Calculations on the Ga–Ga complex (Ga(In)–Ga(In)) in bixbyite In2O3 (charge +1, spin 1/2, on the In site with 6 O at a mean 2.18 Å and the In site with 6 O at a mean 2.19 Å, about C1 symmetry, nucleus: Ga with 6 O at 1.97 to 2.09 Å, part of the defect, 2.08 Å from the atom with the most spin) with HSE06 (remark: the isotropic part lacks core polarization) yield a gallium-69 hyperfine parameter along the principal axis of weakest coupling of -52.0 MHz, a ⁶⁹Ga principal hyperfine coupling constant (second largest in magnitude) of -53.7 MHz and a largest-magnitude principal value of the ⁶⁹Ga hyperfine tensor of -54.7 MHz.